Calculated properties

- tetragonal MgHg₂Zn₂Se₅ (space group I4̄m2): PET-MAD-S 1.6 (machine-learned potential) elastic constant C44 27.56 GPa, Poisson's ratio (Voigt–Reuss–Hill average) 0.331, polycrystalline P-wave velocity 3.607 km s⁻¹, aggregate shear-wave velocity V_S 1.813 km s⁻¹, Debye temperature derived from elastic moduli 204.0 K